Simulation summary

wolframite-type indium vanadate, +2.4% biaxial strain in the (001) plane, other dimensions held | DFT-r2SCAN | orientationally averaged effective hole mass (harmonic average): 1.387 m₀ | total energy per atom referenced to zero strain: 13.98 meV per atom | ⟨σ_∥⟩ (tension positive): 8.394 GPa
Hf2RuPdP2 (I-42d) | DFT-PBEsol | orientationally averaged effective hole mass (harmonic average): 0.385 m₀
tetragonal Cs2NaLaF6 (I4/m) | DFT-HSE06 (remark: doubtful) | orientationally averaged effective hole mass (harmonic average): 6.270 m₀
trigonal SnSeO (P31), +0.5% biaxial strain in the (0001) plane | DFT-r2SCAN | orientationally averaged effective hole mass (harmonic average): 1.377 m₀ | total energy per atom referenced to zero strain: 0.048 meV per atom | ⟨σ_∥⟩ (tension positive): 0.171 GPa
carbon dioxide-III (Cmce), at 6 GPa | DFT (LDA) | orientationally averaged effective hole mass (harmonic average): 1.855 m₀
trigonal SrAg2Te2 (P-3m1) | r2SCAN-L | orientationally averaged effective hole mass (harmonic average): 0.285 m₀
rhombohedral ZnInPSe (R3m) | DFT-r2SCAN | orientationally averaged effective hole mass (harmonic average): 0.221 m₀ | VRH shear modulus G: 31.21 GPa | Hill-averaged Young's modulus: 80.83 GPa | single-crystal elastic constant C11: 115.1 GPa | single-crystal elastic constant C12: 44.89 GPa
tetragonal BaAgPSe4 (I-4) | DFT-PBEsol (remark: doubtful: it relaxed to a cell whose proportions differ from the given one's by over 8%) | orientationally averaged effective hole mass (harmonic average): 0.742 m₀ | median photon energy hν for optical transitions: 4.324 eV
rhombohedral Mg4Ge3Se5Te2 (R3m) | mBEEF | orientationally averaged effective hole mass (harmonic average): 0.773 m₀
monoclinic C12H6Te6 (C2/c) | r2SCAN+D3(BJ) | orientationally averaged effective hole mass (harmonic average): 0.904 m₀
monoclinic CdBiI (P21/m) | rMGGAC | orientationally averaged effective hole mass (harmonic average): 0.433 m₀
orthorhombic SiH3BrClF (Pnma) | r2SCAN+D3(BJ) (remark: doubtful) | orientationally averaged effective hole mass (harmonic average): 3.525 m₀
Al2SSe2 (I41md) | AM05 | orientationally averaged effective hole mass (harmonic average): 0.521 m₀
rhombohedral Pb4ZnSe3Te2 (R-3m) | DFT-r2SCAN | orientationally averaged effective hole mass (harmonic average): 0.166 m₀
low cristobalite (silica) | PBEsol+D3 | orientationally averaged effective hole mass (harmonic average): 1.633 m₀
rhombohedral InGaAl5P7 (R3m), +2% biaxial strain in the (0001) plane | DFT-PBEsol | orientationally averaged effective hole mass (harmonic average): 0.385 m₀ | total energy per atom referenced to zero strain: 9.082 meV per atom | ⟨σ_∥⟩ (tension positive): 3.363 GPa
monoclinic C14H24Si2 (C2/m), at 1.5 GPa | r2SCAN+D3(BJ) (remark: doubtful) | orientationally averaged effective hole mass (harmonic average): 2.253 m₀
monoclinic C8H6Se2 (P21/c) | DFT (LDA) | orientationally averaged effective hole mass (harmonic average): 2.107 m₀
tetragonal ordered Mg0.5Cd0.25Hg0.25Te (I-4), +1.5% biaxial strain in the (001) plane | GLLB-SC | orientationally averaged effective hole mass (harmonic average): 0.376 m₀
rhombohedral SnAt2 (R-3m) | DFT (LDA) | orientationally averaged effective hole mass (harmonic average): 0.326 m₀
orthorhombic C4H3F2N (Pbca) | r2SCAN+D3(BJ) (remark: doubtful) | orientationally averaged effective hole mass (harmonic average): 2.833 m₀
monoclinic ordered Ga0.75Al0.125In0.125As0.875Sb0.125 (Cm), -0.5% uniaxial strain along [001] | LAK | orientationally averaged effective hole mass (harmonic average): 0.190 m₀
orthorhombic ordered Li4Sn0.5Ge0.5O4 (Amm2) | DFT-r2SCAN | orientationally averaged effective hole mass (harmonic average): 1.568 m₀
orthorhombic Bi2Se3 (Pnma), -0.75% uniaxial strain along [010] | DFT-PBEsol (remark: doubtful) | orientationally averaged effective hole mass (harmonic average): 0.299 m₀; vs measured: unstrained Bi2Se3 (R-3m): hole mass = 0.12 m_e
monoclinic calcium metavanadate (C2/m), -1% uniaxial strain along [010] | DFT (LDA) | orientationally averaged effective hole mass (harmonic average): 3.210 m₀
orthorhombic Mg3TeSe2 (Immm), +2% biaxial strain in the (010) plane | WC | orientationally averaged effective hole mass (harmonic average): 0.518 m₀ | total energy per atom referenced to zero strain: 7.144 meV per atom | ⟨σ_∥⟩ (tension positive): 2.388 GPa
monoclinic ordered Al1.5Ga0.5Se3 (Cm), +1.5% biaxial strain in the (001) plane | GLLB-SC | orientationally averaged effective hole mass (harmonic average): 0.617 m₀
NaBaHgBi (F-43m), +1.5% biaxial strain in the (111) plane, other dimensions held | MS2 (remark: doubtful) | orientationally averaged effective hole mass (harmonic average): 0.202 m₀
In3GaSe4 (R3m) | DFT (LDA) | orientationally averaged effective hole mass (harmonic average): 0.142 m₀
GeClBr (C2/m), at 2 GPa | GAM (remark: doubtful) | orientationally averaged effective hole mass (harmonic average): 1.380 m₀
monoclinic Na2LaInSe4 (P2/m) | r2SCAN-L | orientationally averaged effective hole mass (harmonic average): 0.499 m₀
anatase titanium dioxide | r2SCAN+D3(BJ) | orientationally averaged effective hole mass (harmonic average): 1.458 m₀; vs measured: hole mass = 0.8 m_e (anatase)